* Ca2Zn3Ga (space group Fmmm, No. 69): DFT (r2SCAN) (ρλ)_max (worst transport axis) 16.5 ×10⁻¹⁶ Ω m²
* Zr2Co5ZnB2 (space group P4/mbm, No. 127): DFT (r2SCAN) (ρλ)_max (worst transport axis) 105 ×10⁻¹⁶ Ω m²
* Fe3Ni3Si2 (space group Pmmm, No. 47): DFT (r2SCAN) (ρλ)_max (worst transport axis) 33.1 ×10⁻¹⁶ Ω m²
* Ni5Zn2B2 (space group Cmce, No. 64): DFT (r2SCAN) (ρλ)_max (worst transport axis) 18.9 ×10⁻¹⁶ Ω m²